Simulation summary

O vacancy with added H near the interface of orthorhombic Hf0.5Zr0.5O2(100) on amorphous SiO2, 0.7 Å from interface 1, on the orthorhombic Hf0.5Zr0.5O2 side / r²SCAN (remark: one site in one model; the passivant doesn't stay bonded at the defect; includes a wider rearrangement of the stack; its depth differs with its charge; not checked against measurements) / binding energy (positive if bound) relative to interstitial H 6.2 Å into the orthorhombic Hf0.5Zr0.5O2 (Fermi level at the VBM of orthorhombic Hf0.5Zr0.5O2) 1.16 eV / binding energy (positive if bound) relative to interstitial H 6.2 Å into the orthorhombic Hf0.5Zr0.5O2 (Fermi level at mid-gap of orthorhombic Hf0.5Zr0.5O2) 1.16 eV